Calculated properties

| Formula | Space group | System | Method | Remark | Result |
|---|---|---|---|---|---|
| amorphous Ga2O3 | - | Ga atom (neighbours O at 1.89, 1.89, 1.90, 1.93 and 1.95 Å; nearest metal Ga at 2.84 Å; 5.24 Å from the defect) at interstitial H (charge 0; as a hydroxyl; nearest metals Ga at 2.1 Å, Ga at 2.5 Å, Ga at 2.6 Å, Ga at 3.0 Å and Ga at 3.0 Å) | LAK on r2SCAN geometries | not checked against measurements; a learned potential made the glass; it may ionize in a larger cell; the isotropic part lacks core polarization; this form is never the stable one in HSE06 | Fermi contact term of the ⁶⁹Ga nucleus 82.4 MHz; smallest-magnitude ⁶⁹Ga A-tensor principal value 81.1 MHz; ⁶⁹Ga hyperfine coupling Ayy (intermediate-magnitude principal value) 81.2 MHz; largest-magnitude ⁶⁹Ga A-tensor principal component 84.9 MHz |
| amorphous InGaZnO4 with one O atom replaced by N | - | at an O site originally bonded to Ga at 1.88 Å, Zn at 2.06 Å, Ga at 2.15 Å, In at 2.18 Å | HISS | a learned potential made the glass; not checked against measurements, and a related check on crystals missed; one site in one model; may include the glass's own relaxation; includes a lasting rearrangement of the glass | charge-state transition level (+/-) under the CBM 1.46 eV; charge-state transition level (+/-) referenced to the VBM 1.80 eV |
| a-In–Ga–Zn–O with cation ratio In:Ga:Zn = 3:1:2 | - | Zn atom (bonded to 4 O; to 5 O without the defect; 3.34 Å from the defect) at an O vacancy holding two H (charge 0; as two H on metals; the missing O was bonded to 2 In, 1 Ga and 1 Zn; nearest metals In at 2.1 Å, In at 2.1 Å, Ga at 2.3 Å, Zn at 2.8 Å and Ga at 3.3 Å) | r2SCAN | such values missed their lab check; a learned potential made the glass; includes a lasting rearrangement of the glass | ⁶⁷Zn quadrupole coupling constant (C_Q) -26.1 MHz; EFG tensor asymmetry 0.72 |
| Si(100)-(2×1) with one OH and one H on each dimer (OH all on the same side of the row) and adsorbed CH4 | - | not dissociated, surface concentration 0.85E14 cm-2 | CCSD(T)-corrected RPA+rSE//r2SCAN+rVV10 | not checked against measurements | adsorption energy (negative if bound) -0.12 eV |
| the gas-phase reaction Ru(Me-amd)2(CO)2 → RuH(Me-amd)(CO)2 + CH3NC(CH3)NCH2 | - | Me-amd: N,N'-dimethylacetamidinate | transition-state theory on r2SCAN-D4//PBE0-D3(BJ) with Lindemann falloff | the same calculation in ωB97M-V missed its lab check on main-group rates; the saddle lies below the separated products; a bond opens before this saddle, over an unknown barrier | log10 of an upper bound on the rate constant in s⁻¹ at 300 °C, in 100 Pa of N2 2.1 |
| 4H-SiC(11-20) surface with all other sites capped by H | - | band of the Si-H stretch of SiH3 bonded to C (the higher in wavenumber of 2 such; one mode per cell) at the reacting site after the step SiH4(g) → SiH3* + H* (at two bonded surface atoms (bare Si and bare C)), A_cell = 1.1 nm² | rev-vdW-DF2 | the product may have lower forms | d_avg of the bonds involved in the stretching mode 1.483 angstrom |
| gas-phase reaction B(OEt)3 + H2O → B(OH)(OEt)2 + EtOH | - | - | PBE0-D3(BJ) | - | modulus of the imaginary harmonic frequency of the transition structure 1210 cm^-1; breaking O-H bond length in the transition state 1.214 angstrom; breaking B-O bond length in the transition state 1.572 angstrom; length of the incipient O-H bond at the first-order saddle point 1.209 angstrom; length of the incipient B-O bond at the first-order saddle point 1.612 angstrom |
| nitrogen incorporated in place of oxygen in an amorphous oxide of In, Ga and Zn in the atomic ratio 2:1:3 | - | at an O site with original In–O bond lengths of 2.19, 2.22, 2.23 and 2.25 Å | HSE06 (relaxed in HSE06) | a learned potential made the glass; not checked against measurements, and a related check on crystals missed; the RPA puts such levels lower in energy; one site in one model | charge-state transition level (+/-) under the CBM 0.79 eV |
| indium zinc oxide (amorphous, 1 In per 1 Zn) | - | O atom (bonded to 2 In and 1 Zn; 2.98 Å from the defect) at an O vacancy holding one H (charge +1; as H on metal; the missing O was bonded to 2 In and 1 Zn; nearest metals In at 2.0 Å, Zn at 2.1 Å, In at 2.2 Å, In at 3.1 Å and Zn at 3.7 Å) | r2SCAN | such values missed their lab check; a learned potential made the glass; the sign means little, as η is near 1 | ¹⁷O quadrupolar coupling constant C_Q -4.62 MHz; EFG tensor asymmetry 0.94 |
| acid dissociation [NbF5(OH)]⁻ ⇌ [NbOF5]²⁻ + H⁺ in aqueous solution | - | - | ωB97M-V/C-PCM//B3LYP-D4 with no outer waters and a literature proton hydration energy | the same calculation in ωB97M-V/SMD missed its lab check | −log Ka at 25 °C 4.2 |
| initially bare TiN(100), then modified (added O: 2.8 per nm²) | - | recoil ejection of O from the surface, kick along the outward normal to the O atom, which has 1 O-Ti bond to the surface and is outermost, 0.71 nm² cell at 0 K | PBEsol on r2SCAN geometries | not checked against measurements | neutral O removal energy at frozen geometry 7.71 eV |
| aluminum–ligand bond scission Al(N(CH3)2)F2* → AlF2* + N(CH3)2* on Al/Ir-terminated IrAl(110) | - | - | rev-vdW-DF2 | this method puts whole depositions too far uphill | energy change of the surface reaction, each species adsorbed on its own 0.37 eV |
| the reaction Rh(C2H4)2(Cp)* → Rh(cyclo[CCHCHCHCH])(C2H4)2* + H* on Rh(111) precovered with 5.7 NH per nm² | - | 1.57 nm² cell | RPBE//rev-vdW-DF2 | any barrier to entering the layer is left out | apparent activation barrier, referenced to the gas-phase reactant 1.65 eV |
| dissociation of adsorbed CH2C(CH)OH into adsorbed CH2C(CH)O and H on Ru(0001) | - | - | harmonic transition-state theory on r2SCAN+rVV10//rev-vdW-DF2 | the same calculation in rev-vdW-DF2 missed its lab check on barriers | log10 of the forward rate constant in s⁻¹ at 200 °C 7.4; log10 of the forward rate constant in s⁻¹ at 300 °C 8.4; log10 of the forward rate constant in s⁻¹ at 400 °C 9.0; log10 of the reverse rate constant in s⁻¹ at 300 °C, per site at unit coverages 4.7 |
| indium zinc oxide (amorphous, 1 In per 3 Zn) | - | O atom (bonded to 1 In and 2 Zn; to 1 In and 3 Zn without the defect; 3.04 Å from the defect) at an O vacancy holding two H (charge 0; as two H on metals; the missing O was bonded to 3 In and 1 Zn; nearest metals In at 2.1 Å, Zn at 2.1 Å, In at 2.2 Å, In at 2.6 Å and Zn at 2.9 Å) | r2SCAN | not checked against measurements; a learned potential made the glass; with the core hole its sign may differ | initial-state O 1s core-level shift (CLS) from the mean O binding energy in the defect-free film -0.03 eV; change in the atom's initial-state O 1s binding energy on introducing the defect -0.01 eV |
| rearranged form of amorphous Si3N4 with NH2 and NH | - | one impact of a neutral 15 eV Ar atom, incident along the normal, aimed at a point 0.1 Å from the highest Si atom, on a line that passes 0.60 Å from H 0.7 Å above the top and 0.66 Å from N at the top, slab at 0 K, at the moment of the greatest force on the projectile | r2SCAN+rVV10 on r2SCAN geometries | not checked against measurements; one trajectory, not a mean; a learned potential made the glass | potential energy with respect to the substrate at rest and the projectile at infinite separation 4.99 eV |
| chlorinated monoclinic HfO2(-111), with 9.2 Cl per nm² | - | reaction Hf(NMe3)2* + 4 Cl* → Hf vacancy + HfCl4(NMe3)2(g) at a top Hf atom (originally bonded to 4 O and 3 Cl), 1.31 nm² cell | r2SCAN+rVV10 | not checked against measurements; a state may be metastable; includes the strain of a crowded layer; may include a rearrangement of the surface | desorption energy of the volatile etch product 1.61 eV |
| S_Se in free-standing monolayer 1T-SnSe2 | - | - | dielectric-dependent range-separated hybrid r2SCAN | the defect holds the carrier little better than the perfect sheet does; such values missed their lab check | charge-state transition level (2+/0) referenced to the VBM 0.24 eV; charge-state transition level (2+/0) under the CBM 2.12 eV; ε(+2/0) − E_vac -6.81 eV |
| Nb2SnC MAX phase | P63/mmc, No. 194 | - | PBEsol | not checked against measurements | λep 0.404; transport electron-phonon coupling constant λtr along a 0.428; λtr along the c axis 0.452; ωln (log-averaged phonon frequency) 23.5 meV |
| an O vacancy near the interface of SiO2 on Si3N4 | - | 1.5 Å into the amorphous SiO2 from interface 1, at a site bonded to 2 Si | HSE06 | one site in one model; the carrier is trapped on other atoms nearby; this method missed its lab check | 14N isotropic hyperfine interaction at the main spin-bearing atom, charge state +1 14.3 MHz |
| Bi-doped 3C-SiC (F-43m) with 3.7% of the C sites substituted (1.8×10²¹ cm⁻³) | - | periodic charge-neutral doping, pristine r2SCAN lattice constants, SOC not included | HSE06 on r2SCAN geometries | not checked against measurements; the valence band edge is ill-defined | mean energy of the Bi p level in the valence band (above the valence band edge) -0.75 eV; bottom of the Bi p level in the valence band (above the valence band edge) -0.82 eV; top of the Bi p level in the valence band (above the valence band edge) -0.70 eV; filling of the Bi p level in the valence band 100 %; share on Bi of the Bi p level in the valence band 40 % |
| Y3ReB7 | Cmcm, No. 63 | geometry optimized at the r²SCAN level, axis convention a < c < b | PBEsol | - | ballistic conductance per unit area across the (111) plane 0.233 ×10¹⁵ S/m² |
| perovskite cell of 4 SrTiO3 units with 1 of its titanium atoms replaced by zirconium | - | 0% biaxially strained (110) layer, P1 symmetry, pseudocubic setting with a ≤ b, single domain, fixed cell at 0 K | LDA | the same calculation in r2SCAN+rVV10 missed its lab check; for one orientation of the dopants; seems to include a switch that may be irreversible; the cell is polar, so this may be a frozen ferroelectric's response; r2SCAN+rVV10 missed a lab check of how strain shifts anatase's soft mode; omits the quantum motion that keeps real SrTiO3 non-polar | electric-field-induced polarisation at 1 MV/cm along the softer of the two film-normal directions 30.73 μC cm⁻²; electrostatic energy density stored at 1 MV/cm in the dielectrically softer direction along the film normal 8.66 J/cm³ |
| wurtzite GaN | P63mc, No. 186 | Cl replacing N (ClN), net charge +2 per defect, number density 1 x 10^20/cm^3, scattering by free charge carriers excluded | HSE06 (partly with r2SCAN force constants) + T-matrix and Boltzmann transport | the same calculation in r2SCAN missed its lab check on dopants that give free carriers; the defect's scattering is probably a little low | average phonon-defect scattering rate at 1 THz due to force-constant changes only 0.053 ns⁻¹; average phonon-defect scattering rate at 1.5 THz due to force-constant changes only 0.31 ns⁻¹; average phonon-defect scattering rate at 2 THz due to force-constant changes only 1.2 ns⁻¹; average phonon-defect scattering rate at 3 THz due to force-constant changes only 24 ns⁻¹; average phonon-defect scattering rate at 4 THz due to force-constant changes only 91 ns⁻¹; average phonon-defect scattering rate at 6 THz due to force-constant changes only 74 ns⁻¹ |